r2SCAN gives Tb3Pd3Ga8 (#63) a shear modulus of 49 GPa and a Young's modulus of 126 GPa.

When As2Se3 (amorphous) is measured, the shear modulus is 8 GPa. When As2Se3 (amorphous, glass) is measured, the Young's modulus is 18.3 GPa. r2SCAN+D4 gives monoclinic As2Se3 (P21/c) a shear modulus of 12 GPa and a Young's modulus of 30 GPa.

r2SCAN predicts that the (210) surface of Ba4Zn5As4O3 (Pmna) has a surface energy of 0.70 J/m2.

r2SCAN+rVV10 gives NaLi2Ti4Ga5 (#129) a mean surface energy of the equilibrium shape of 0.49 J/m², a share of the equilibrium shape on its main form of face of 74 %, a flatness of the equilibrium shape of 5.56, an elongation of the equilibrium shape of 1, a sphericity of the equilibrium shape of 0.59 and a formation energy of a 5 nm particle of -0.298 eV per atom.